| compound | space group | system | method | remark | result |
|---|---|---|---|---|---|
| cubic Al | Fm-3m, cubic | substrate-free layer, 0.23 nm thick, parallel to the (111) plane, 1 atomic layer, 300 K, current along [10-1] | RPBE on rescaled r2SCAN geometries | not checked against measurements | ballistic conductance per width (Fermi level shifted by -0.2 eV) 6.07 G₀/nm; ballistic conductance per width (Fermi level shifted by -0.1 eV) 6.30 G₀/nm; ballistic conductance per width (Fermi level shifted by +0.1 eV) 6.30 G₀/nm; ballistic conductance per width (Fermi level shifted by +0.2 eV) 6.13 G₀/nm |
| F on O's site in amorphous In-Ga-Zn oxide (In:Ga:Zn = 10:1:1) | - | Fermi level at the conduction band minimum, against ½F2 and ½O2 | DD-PBE0 | a learned potential made the glass; not checked against measurements; the sites that gave a value needn't be typical; some sites trap no further electrons; some of its traps are shallow in r2SCAN, and may ionise in a larger cell | standard deviation over sites of the formation energy (charge -1) 0.96 eV |
| β-Si3N4(0001) with 6.0 NH2 and 6.0 NH per nm² | - | intact adsorbed AlHMe2, coverage 0.67 per nm² | r2SCAN on r2SCAN+rVV10 geometries | - | shift of the vacuum level by the adsorbate (relative to the adsorbate-free surface) 0.92 eV |
| clean AlAs(110) | - | reaction CBr4(g) → CBr3* + Br* (dissociative adsorption; CBr3 goes to the As atom and Br to the Al atom) at two bonded surface atoms (bare Al and bare As), 1.36 nm² cell | r2SCAN+rVV10 | - | zero-point correction to the adsorption energy before reaction 0.00 eV; zero-point correction to the reaction energy (from the separated reactants to the product) 0.01 eV |
| Ru_n cluster (n = 5) adsorbed on a 1T-phase SnS2 monolayer | - | lowest flat-lying form | r2SCAN+rVV10 | the flat form isn't level | shortest Ru-Ru distance within the cluster 2.30 Å; shortest distance to a surface S atom 2.15 Å; net Bader charge on the cluster 1.26 e; net Hirshfeld spin moment on the cluster 4.0 μB; adhesion energy against the free cluster frozen in this shape (positive if bound) 9.78 eV |
| In-Zn-O in the amorphous phase (In:Zn at. ratio 1:5) | - | Zn atom (bonded to 4 O; 3.92 Å from the defect) at an O vacancy holding one H (charge +1; as H on metal; the missing O was bonded to 4 Zn; nearest metals Zn at 2.0 Å, Zn at 2.1 Å, Zn at 2.2 Å, Zn at 2.6 Å and Zn at 3.6 Å) | DFT (r2SCAN) | not checked against measurements; a learned potential made the glass; includes a lasting rearrangement of the glass; without the cell's charged background, about 0.2 eV higher per unit of positive charge; with the core hole its sign may differ | initial-state Zn 1s binding-energy shift (relative to its element's mean in the defect-free film) 0.05 eV; initial-state Zn 1s binding-energy shift (relative to the same atom without the defect) -0.16 eV |
| amorphous HfO2 with 6.7×10¹⁴ OH/cm² | - | reaction O-H* + B2H6 → O-B2H5* + H2, 1.19 nm² cell | r2SCAN+rVV10 | this method missed its lab check on barriers; a lower path may exist; one patch of a glass that a learned potential made; other bonds change too | activation barrier (from the adsorbed state) 0.77 eV; transition-state energy (relative to the separated reactants) 0.21 eV; largest barrier from a minimum on the path itself 1.12 eV |
| gas-phase dissociation BMe2(SMe) → BMe2 + SMe | - | - | B2GP-PLYP-D3(BJ)//ωB97X-D3(BJ) | not checked against measurements | bond dissociation energy at 0 K 4.49 eV |
| Si28B6P4O75 model of BPSG with three B and two P for every 14 Si | - | one triplet O2 molecule, at one cell's lowest site, centred 3.11 Å from the nearest atom of the undisturbed glass, closest contact O to O 3.05 Å, at rest | r2SCAN+rVV10 | the glass is a bond-switching model; the search can miss sites where the gas takes an electron or reacts | Bader charge of the molecule -0.01 e; share of the free molecule's spin that stays on it 0.99; bond length in the molecule 1.225 Å; largest displacement of an atom of the glass 0.02 Å; strain energy of the glass 0.00 eV |
| bare Si(001) slab with the (2×1) reconstruction | - | band of the antisymmetric Si-H stretch of SiH2 bonded to C and Ge (one mode per cell) at the reacting site after the step SiH3CH3(g) → SiH2CH3* + H* (at neighbouring atoms of two dimers in one row (bare Si and bare Ge)), 2.4 nm² cell | DFT (PBEsol) | the product may have lower forms | mean length of the stretching bonds 1.499 Å |
| H interstitial in low-density amorphous InGaZnO4 (4.75 g/cm³) | - | 168-atom sample no. 6 | r2SCAN + transition-state theory | a learned potential made the glass; the activation energy is too high, to judge by measurements | log10 of the defect's diffusivity in cm²/s (charge +1, at 100 °C) -20.8; log10 of the defect's diffusivity in cm²/s (charge +1, at 200 °C) -16.8; log10 of the defect's diffusivity in cm²/s (charge +1, at 300 °C) -14.1; log10 of the defect's diffusivity in cm²/s (charge +1, at 400 °C) -12.2 |
| In(EtCp) adsorbed on bare Cu(111) | - | coverage 1.14 per nm², intact | r2SCAN+rVV10 | - | net Bader charge on the adsorbate 0.31 e; work function change on adsorption -0.92 eV |
| CaF2 | Fm-3m | N on F's site | DFT (r2SCAN) | - | Bader charge of the N atom (defect charge +3) 0.58 e; Bader charge of the N atom (defect charge +2) 0.05 e; Bader charge of the N atom (defect charge +1) -0.33 e; Bader charge of the N atom (defect charge 0) -0.79 e; Bader charge of the N atom (defect charge -1) -1.39 e; Bader charge of the N atom (defect charge -2) -1.91 e |
| zinc-blende Si0.5Ge0.5 | - | point defect Zr_i, an ordered alloy, in the lowest form on its migration path | hybrid DFT (HSE06) | not checked against measurements | lowest principal value of the elastic dipole (positive if it expands the crystal) (charge 0) 7.4 eV; middle principal value of the elastic dipole (positive if it expands the crystal) (charge 0) 8.9 eV; highest principal value of the elastic dipole (positive if it expands the crystal) (charge 0) 8.9 eV |
| CH3CH(CH3)N(ads) → CH3C(CH3)N(ads) + H(ads) on Si-terminated CoSi2(111) | - | - | rev-vdW-DF2 | this method missed its lab check | activation barrier from the adsorbed reactant 0.48 eV |
| Ga-Zn-O in the amorphous phase (Ga:Zn at. ratio 1:5) | - | Zn atom (bonded to 5 O at 1.95 to 2.31 Å), defect-free, quenched sample 2 | HSE06 on r2SCAN geometries | such values missed their lab check; a learned potential made the glass; the sign means little, as η is near 1 | quadrupole coupling C_Q of ⁶⁷Zn -14.2 MHz |
| gas-phase reaction ReO3Cl → ReO3 + Cl | - | - | r2SCAN-D4//PBE0-D3(BJ) | - | bond dissociation enthalpy at 298 K 422.7 kJ/mol |
| 4H-SiC | - | point defect F_C, on the quasi-cubic site of C, net spin 1 μB at charge +2 and 0 μB at charge +1 | hybrid DFT (HSE06) | one charge is never the lowest (negative U); such energies were too low in their lab check | vertical emission energy if radiative (electron capture at charge +2) 1.40 eV; vertical photoionization energy (hole release from charge +2) 1.74 eV |
| first TS in the aqueous-phase, NH3-promoted hydrolysis of the Si-O bond of SiO2 modeled as the cluster Si(OSiH3)(OH)2-OSiH3 | - | 3 further explicit waters, etchant at 1 mol/L, associative path; at this point: Si-O forms and H transfer | B3LYP-D4/C-PCM | - | Si-O distance (bond to the leaving group) 1.677 Å; magnitude of the imaginary frequency 540 cm-1; Si-O distance (forming bond) 1.932 Å; angle between the forming bond and the bond to the leaving group 86 degrees |
| gas-phase reaction RuO4 + SiF(OH)(OSiH3)2 → RuO3(OSiF(OSiH3)2)(OH) | - | second reactant: a molecular model of a silanol beside a fluoride; surface modeled: silica | transition-state theory with Eckart tunneling on PBE0-D3(BJ)//ωB97X-D3(BJ) | not checked against measurements | log10 of the rate constant in cm³ molecule⁻¹ s⁻¹ (100 °C, high-pressure limit) -30.9; log10 of the rate constant in cm³ molecule⁻¹ s⁻¹ (200 °C, high-pressure limit) -27.7; log10 of the rate constant in cm³ molecule⁻¹ s⁻¹ (300 °C, high-pressure limit) -25.6; log10 of the rate constant in cm³ molecule⁻¹ s⁻¹ (400 °C, high-pressure limit) -24.1 |
| atomic H adsorbed on Ir(111) precovered with 7.8 O per nm² | - | 1.03 nm² cell | RPBE//rev-vdW-DF2 | the same calculation in rev-vdW-DF2 missed its lab check on clean surfaces | formation energy (against H2(g)) 0.06 eV; change in adsorption energy from the clean surface (positive if weaker) 0.43 eV |
| amorphous SiO2 with 4.1 OH per nm² | - | (cyclopentadienyl)indium adsorbed on a full inhibitor layer of (dimethylamino)trimethylsilane (bound by SiMe3(NMe2) + H* → SiC3H9* + C2H7N; 2.8 per nm²), 1.45 nm² cell, gas at 10 Pa | transition-state theory on ωB97M-V//r2SCAN+rVV10 | not checked against measurements; one patch of a glass that a learned potential made; the slab has a lower form; with estimated vibrations | log10 of the equilibrium fractional coverage by the intact molecule, ignoring reactions (250 °C) -8.0 |
| model 2 of SiO2 on polar 4H-SiC surfaces | - | C atom (bonded to 1 C at 1.69 Å and 4 Si at 1.78 to 1.88 Å; 1.7 Å from the defect's centre; 1.7 Å into the 4H-SiC from the interface at the Si face (0001) of 4H-SiC) at a C dangling bond (backed by three Si, a C adatom over a second-layer C) (charge +1; at the interface at the Si face (0001) of 4H-SiC) in a stack | PBEsol ΔSCF on HSE06 geometries | atoms' shifts narrowly missed their lab check; one small model of the interface | core-level C 1s binding-energy shift (relative to the same atom without the defect) 2.14 eV; initial-state part of the C 1s shift (relative to the same atom without the defect) 2.25 eV; final-state (screening) part of the C 1s shift (relative to the same atom without the defect) -0.11 eV |
| gaseous SiEt2Cl2 | - | name: dichlorodiethylsilane | binary-encounter-Bethe (BEB) theory on Hartree-Fock orbitals with an ωB97M-V threshold | not checked against measurements | total electron-impact ionization cross section at 100 eV 18.9 Å²; total electron-impact ionization cross section at 200 eV 14.8 Å²; total electron-impact ionization cross section at 500 eV 8.54 Å²; total electron-impact ionization cross section at 1000 eV 5.14 Å² |